Computed values

crystal  case  functional  remark  log10 of the rate constant of crossing the barrier in s⁻¹ (from the adsorbed state, 700 °C)  log10 of the rate constant of crossing the barrier in s⁻¹ (from the adsorbed state, 900 °C)  log10 of the rate constant of crossing the barrier in s⁻¹ (from the adsorbed state, 1100 °C)
H-covered GaN(0001)-(2×2) surface with N adatoms  reaction GaCl3(g) + H* → GaCl2* + HCl(g) (exchange with a surface group; the molecule's Cl atom bonds to the surface group's H atom, and the rest of the molecule stays on the surface) at a surface N adatom, 1.05 nm² cell  transition-state theory on ωB97M-V//r²SCAN+rVV10  not checked against measurements; the products lie above the transition state; the saddle may be that of another motion  -3.0  -0.1  2.0